DFT results

Calculations on Fr2LiF3 (No. 12) with r²SCAN yield an E_f of -2.89 eV/atom. Calculations on TiVGaN (No. 164) with r²SCAN yield a real part of the dielectric constant at a wavelength of 633 nm of 5.1 and an absorptive part ε2 of the complex permittivity for 633 nm light of 26.